Calculated properties

Crystal	Space group	Case	Functional	Remark	Result
4H-silicon carbide	P63mc, hexagonal	Be incorporated on the C sublattice, 4H polytype, charge +1, spin 3/2, on the quasi-cubic site of C, about C3v symmetry, nucleus: C with 4 Si at 1.87 to 1.89 Å, 3.17 Å from the atom with the most spin, mean of 3 alike	r²SCAN on HSE06 geometries	this charge is never the stable one; in a test radical the isotropic part was over 25% off the all-electron value	isotropic ¹³C hyperfine coupling a 6.32 MHz; axial ¹³C hyperfine coupling b (A∥ = a + 2b) 2.01 MHz
C	Fd-3m	Be on C's site next to Mg on C's site, charge -1, spin 1/2, about Cs symmetry, nucleus: C with 4 C at 1.50 to 1.55 Å, 1.5 Å from the atom with the most spin, mean of 2 alike	HSE06 hybrid DFT	-	isotropic ¹³C hyperfine coupling a -13.0 MHz; axial ¹³C hyperfine coupling b (A∥ = a + 2b) 2.12 MHz; net spin on the atom (in its Voronoi cell) 0.005 electrons; net s spin on the atom (in its PAW sphere) -0.002 electrons; net p spin on the atom (in its PAW sphere) -0.004 electrons